Computed values

At the rigid-ion Morse (force field) level, titanium orthosilicate (P-6m2) (+1% uniaxial deformation along [1-100]) (remark: without LO-TO splitting) shows an ω_max(Γ) of 1061 cm^-1.

According to MACE-MPA-0 (machine-learned potential), SnGe (P63mc) (+2.4% uniaxial deformation along [0001]) (remark: without LO-TO splitting) has an ω_max(Γ) of 190 cm^-1.